Simulation summary

We ran rVV10 on the V_Co⁰ defect (14-fold site) in FeCo3Al2 in P4/mmm (24-atom supercell, elemental reference states) (remark: doubtful: it includes the strain energy of another functional's geometry) and found that its ΔEf is 1.3 eV.

When the In_Mg defect in BaMgAg in Pnma (site fraction 1/8) is calculated with r²SCAN, the energy of substitution is -0.7 eV.

When Au2SiTe4 in I-42m is calculated with GGA-PBEsol, the frequency of the lowest Γ-point optical mode (negative values denote imaginary frequencies) is 39.63 cm-1.

When Sc6ZnTe2 in P-62m is calculated with BEEF-vdW, the electronic DOS in a window of about ±0.2 eV centered on the Fermi energy is 1.245 states/eV per atom.

We ran r²SCAN+rVV10+SOC on LuHCl in R-3m and found that its electronic DOS in a window of about ±0.2 eV centered on the Fermi energy is 0.136 states/eV per atom.

When the V_F⁰ defect in CsClF2 in R-3m (supercell size: 32 atoms) is calculated with GGA-PBEsol, the total spin magnetic moment of the cell is 1 Bohr magnetons and the largest local magnetic moment (spin contribution) is 0.455 Bohr magnetons.

When a film with its surfaces parallel to the (010) planes of TiCoNi2Al2 (~12 Å thick, indexed on the ordered crystal's axes) is calculated with GGA-PBEsol, the length of lattice vector a is 2.865 Å, the lattice parameter b is 4.068 Å, the average nearest-neighbor distance ⟨dNN⟩ is 2.457 Å and the distance between the outermost atomic planes is 10.36 Å.

When the Li_Ag defect in Ca2Ag in I4/mmm (site fraction 1/9) is calculated with r²SCAN, the electronic DOS in a window of about ±0.4 eV centered on the Fermi energy is 0.818 states/eV per atom.

We ran GGA-PBEsol on Cs substituting for Ba in Ba3NiO4 in R-3c (1 in 12) and found that its total spin magnetic moment of the cell is 9 Bohr magnetons and its largest local magnetic moment (spin contribution) is 1.349 Bohr magnetons.

When Ag2SnSTe2 in Cmc2_1 is calculated with GGA-PBEsol, the enthalpy of formation is -0.1 eV/atom.

We ran LDA on the (110) surface of SrV2O6 in C2/m (6.7 Å film) and found that its E_vac − E_CBM is 4.1 eV.

When the (110) face of Ru2Co2CuAl5 in P4/mmm (slab thickness = 8.4 Å) is calculated with HISS, the work function is 4.9 eV.